Simulation summary

r²SCAN+rVV10 gives Ni on the Au site (NiAu) (site 1 of 3) in orthorhombic Cu3Au5 [Cmmm, orthorhombic] (1 out of 20) a density of states within about 0.4 eV of the Fermi level of 0.310 states/eV per atom. HSE06 predicts that Cu on the Pt site (CuPt) in fluorite-type Sn2Pt [Fm-3m, cubic] (1 out of 8) has a density of states within about 0.4 eV of the Fermi level of 0.275 states/eV per atom. vdW-DF-C09 predicts that a neutral H interstitial in Hf2Ir5Pt [Pbam] (32-atom cell) has a density of states within about 0.4 eV of the Fermi level of 0.543 states/eV per atom. vdW-DF3-opt1 gives Cl substituting for S (site 1 of 2) in Y8CP3S4 [R-3m] (1 in 8) a density of states within about 0.4 eV of the Fermi level of 0.310 states/eV per atom. HSE06 predicts that Ag on the Cu site (AgCu) in cubic AlCuNiZr [F-43m, cubic] (1 out of 8) has a density of states within about 0.4 eV of the Fermi level of 0.319 states/eV per atom. r²SCAN gives Zn on the Fe site (ZnFe) (11-fold site) in hexagonal Fe6MgP4 [P-6m2, hexagonal] (x_Zn = 16.7%) (remark: doubtful) a density of states within about 0.4 eV of the Fermi level of 0.463 states/eV per atom, a spin polarisation near the Fermi level of -34.28 %, a net spin moment of the cell of 3.416 μB and a largest spin moment on one atom of 1.532 μB. HSE06 predicts that tetragonal GaCuZr4 [I422, tetragonal] has a density of states within about 0.4 eV of the Fermi level of 0.751 states/eV per atom. r²SCAN gives Sr on the Ca site (SrCa) (3-fold site) in triclinic Au2Ca5 [P-1, triclinic] (1 out of 20) a density of states within about 0.4 eV of the Fermi level of 0.783 states/eV per atom. r²SCAN predicts that Sr on the La site (SrLa) in cubic ZnAg4La [F-43m, cubic] (1 out of 4) has a density of states within about 0.4 eV of the Fermi level of 0.449 states/eV per atom. AM05 predicts that a neutral N interstitial (N_i) in cubic Al3MnLa [Pm-3m, cubic] (simulation box of 40 atoms) has a density of states within about 0.4 eV of the Fermi level of 0.363 states/eV per atom. HSE06 predicts that Hf on the Ti site (HfTi) in hexagonal TiLa3Sb5 [P6_3/mcm, hexagonal] (1 out of 4) (remark: doubtful) has a density of states within about 0.4 eV of the Fermi level of 0.244 states/eV per atom. PBEsol predicts that vanadium on the Sc site (12-fold site) in orthorhombic Sc4CSe3 [Cmmm, orthorhombic] (1 out of 16) has a density of states within about 0.4 eV of the Fermi level of 0.409 states/eV per atom, a spin polarisation near the Fermi level of 4.61 %, a net spin moment of the cell of 1.145 μB and a largest spin moment on one atom of 0.956 μB.